DFT results

Q: What does HSE06@PBE give for Na2LiClBr2 (space group P3m1) (under biaxial strain of -3% in the (0001) plane, other dimensions fixed)?
A: The computed bandgap is 5.50 eV.